Computed values

Task: estimate the ωB97M-V/SMD//B3LYP-D4 result for F⁻-mediated scission of the Si-Si σ bond in Si(OH)$_3$-Si(OH)$_3$ in water (cluster model of silicon) (3 further explicit waters, etchant at 1 mol/L, associative path) (remark: this method missed its lab check; in ωB97M-V/SMD it lies below a neighboring minimum, so is no barrier from that side).
Answer: ΔG‡ for H transfer via TS3 measured from the separated reactants at 25 °C 31.8 kJ mol⁻¹

Task: estimate the HISS result for near-interface V_O in a ZrO$_2$/SiO$_2$/Si(001) heterostructure (0.4 Å into the amorphous SiO2 from interface 3, the second interface of SiO2 with ZrO2, at a site bonded to 1 Si + 2 Zr) (remark: one site in one model; not converged with the cell's size; the same calculation in HSE06 missed its lab check).
Answer: effective electron correlation energy, U_eff, of the defect in charge state +1 -1.76 eV

Task: estimate the r2SCAN result for the Mn$_{Zr}$ defect in HfZrO$_4$ (No. 2) (an ordered alloy).
Answer: local magnetic moment on the Mn atom in charge state -1, within its PAW sphere 3.75 Bohr magnetons and local magnetic moment on the Mn atom in charge state -2, within its PAW sphere 4.53 Bohr magnetons

Task: estimate the optB88-vdW//rev-vdW-DF2 result for the reaction Ti(C6H6)* → Ti(cyclo[CCHCHCHCHCH])* + H* on Si/Ti-terminated Ti5Si3(0001) (remark: this method puts whole depositions too far uphill; the program warned about an electronic state).
Answer: ΔE$_r$ (each adsorbed species calculated separately) -0.66 eV

Q: What does r2SCAN give for Zn_Hf near the a-HfO$_2$/a-InGaZn$_4$O$_7$ interface (1.0 Å into the amorphous HfO2 from interface 2, at a site bonded to 7 O, Fermi level at the VBM of amorphous InGaZn4O7, against hcp Zn and hcp Hf) (remark: one site in one model; not converged with the cell's size; not checked against measurements)?
A: The E$_f$ (q = -2) is 11.22 eV.

Q: What does optB88-vdW//rev-vdW-DF2 give for the reaction Ir(C2H4)2(Cp)* → Ir(cyclo[CCHCHCHCH])(C2H4)2* + H* on Ir(111) precovered with 5.6 CO per nm² (1.61 nm² cell) (remark: the same calculation in rev-vdW-DF2 missed its lab check on clean surfaces' barriers; any barrier to entering the layer is left out)?
A: The transition-state energy relative to the gas-phase reactant is -0.66 eV.

Task: estimate the ωB97M-V//r2SCAN+rVV10 result for the etch reaction MgO(s) + 2 HCl(g) + N2H4(g) → MgCl2(N2H4)(g) + H2O(g) of MgO bulk phase (Fm-3m) (remark: only r2SCAN+rVV10 has a lab check's verdict).
Answer: overall ΔE per removed atom 0.13 eV

Task: estimate the rev-vdW-DF2 result for AlH3(N(CH3)3) adsorbed on Al/Sc-terminated Al3Sc(111) precovered with 3.0 (Cp) per nm² (2.03 nm² cell) (remark: this method missed its lab check on clean surfaces; the surface itself rearranges; an adsorbed state may be short-lived; it may split as it lands; may include a further rebuilding of the surface; the clean surface's cell may differ in width).
Answer: change in adsorption energy relative to the clean surface (positive = weaker binding) 0.24 eV

Task: estimate the r2SCAN with semicore states result for an O atom (bonded to 3 Ga at 1.85 to 2.06 Å) in a-InGaO (In:Ga = 1:5) (defect-free, quenched sample 6) (remark: such values missed their lab check; a learned potential made the glass).
Answer: ¹⁷O quadrupole coupling constant (C_Q) 5.06 MHz

Task: estimate the PW6B95-D3(BJ)//ωB97X-D3(BJ) result for the post-reactive complex in the gas-phase abstraction reaction of Nb(CH$_3$O)$_5$ with OH to give Nb(CH$_3$O)$_4$(HCHO) and H$_2$O (doublet) (remark: not checked against measurements).
Answer: relative enthalpy at 298 K (vs. separated reactants) -147.2 kJ mol⁻¹

Task: estimate the r2SCAN result for the Si$_{As}$-Sn$_{Ga}$ complex in cubic GaAs (charge 0, C3v symmetry, atom: the defect's Si, with 3 Ga and 1 Sn as neighbours).
Answer: on-site force constant along the stiffest axis (all other atoms fixed) 13.3 eV/Å², on-site force constant along the intermediate principal axis (all other atoms fixed) 13.3 eV/Å² and on-site IFC (softest axis, other atoms fixed) 11.9 eV/Å²

Task: estimate the r2SCAN+rVV10 result for P42/nmc-phase ZrO$_2$ whose cation sites are 6.25% Ho and whose O sites are 1.56% vacant, the vacancies compensating the dopant (stress-free, one quasi-random Zr30Ho2O63 cell).
Answer: average effective coordination number of Ho 7.7, mean bond length at Ho sites 2.316 angstrom, average effective coordination number of Zr 6.8, mean bond length at Zr sites 2.159 angstrom, average effective coordination number of O 3.4 and mean bond length at O sites 2.167 angstrom